At the PBE level, FePtNi6 (#225) shows a density of states N(E) averaged over approximately E_F ± 0.4 eV of 1.136 states/eV per atom, a spin polarization around the Fermi energy of -56.77 % and a maximum spin magnetic moment on a single atom of 2.938 μB.
According to PBEsol, cubic STO (#221) has a lattice parameter a of 3.887 angstrom. When it is measured, a = 3.905 Å (perovskite, 298 K, cubic or pseudocubic cell).
At the PBEsol level, a 2H-Si0.5Ge0.5(11-20) slab (7.8 Å film, hydrogen-capped) shows a calculated E_gap of 1.61 eV. When Si0.5Ge0.5 (alloy, amorphous) is measured, the optical gap is 1.43 eV (film, hydrogenated a-Si,Ge:H, about 50 at.% Ge, magnetron sputtered, Tauc plot).
According to PET-MAD-S 1.6+D3(BJ) (machine-learned potential), Al2B3As5 (#8) has a shear sound speed (polycrystalline) of 4.019 km/s and a Θ_D (elastic) of 515.5 K.
According to LDA, a PtNi2Cu2Al5(11-20) slab (#156) (4.0 Å film) has a calculated E_gap of 0.00 eV.
According to rev-vdW-DF2, ordered PtPdSe3Te0.5S0.5 (#1) has a mean interatomic distance between tellurium and its 3 nearest neighbouring atoms of 2.599 angstrom.
At the rev-vdW-DF2 level, α-tantalum hemicarbide shows a density of states N(E) averaged over approximately E_F ± 0.4 eV of 0.277 states/eV per atom.
According to rev-vdW-DF2, a sheet of SrBiS2F (P4/nmm) (2 layers) has an ionization potential of 5.42 eV.
According to PET-MAD-S 1.6 (machine-learned potential), a ZrPtGe2(010) slab (#31) (18.6 Å film) has a surface formation energy of 1.24 J/m2.
According to PBEsol, the point defect Vac_Cl^0 in antiperovskite Na3OCl (40-atom cell) (remark: doubtful: the moment doesn't fit the electron count, so bands are partly filled on this k-mesh) has a calculated maximum gap around the Fermi energy of 1.390 eV and a calculated ε(lowest unoccupied) − ε(highest occupied) of 0.000 eV.
According to LDA, ordered ScTa0.5Nb0.5O4 (#71) has a reciprocal of the direction-averaged inverse hole effective mass of 1.921 m0.
According to PBE, the point defect Au_Cd in cesium cadmium fluoride (#166) (under +3% of biaxial strain in the (111) plane (on the ordered crystal's own axes), 14.3% Au) has a total spin moment m_s of the cell of 0.999 μB and a maximum spin magnetic moment on a single atom of 0.593 μB.